rVV10 run on S3 Te1 V1 Zr1 (space group P3m1) finished: energy of formation = -1.2 eV/atom
LDA run on Al1 Cu1 Se4 Si1 (space group I-4) (remark: doubtful: it includes the strain energy of another functional's geometry) finished: energy of formation = -0.5 eV/atom
LDA run on HfTaNi4Si4 (space group Cmmm) (remark: doubtful: it includes the strain energy of another functional's geometry) finished: energy of formation = -0.7 eV/atom
RPA@r2SCAN run on Ca1 Cd2 O3 (space group P-3m1) finished: energy of formation = -1.9 eV/atom
optPBE-vdW run on Cl2 Cs2 F2 K1 Rb1 (space group P2/m) finished: energy of formation = -2.4 eV/atom
LDA run on C1 F1 La1 N2 (space group Cmcm) (remark: doubtful: it includes the strain energy of another functional's geometry) finished: energy of formation = -1.9 eV/atom
PBEsol run on Br2 Cs1 F1 Sn1 (space group P21/m) finished: energy of formation = -1.8 eV/atom
PET-OMAD-S (machine-learned potential) run on Ag1 Ca1 Si2 Zn1 (space group I-4m2) finished: energy of formation = -0.4 eV/atom
PET-OMat-S (machine-learned potential) run on Li5CdCu4 (space group Cmmm) finished: energy of formation = -0.1 eV/atom
AM05 run on Cd1 Ge1 K2 S4 (space group I-4) finished: energy of formation = -0.9 eV/atom
mBEEF run on Cr3Si-type Mo3Al finished: energy of formation = -0.3 eV/atom
PET-OMAD-S (machine-learned potential) run on Br1 Cs1 Li2 Te1 (space group I4mm) finished: energy of formation = -1.3 eV/atom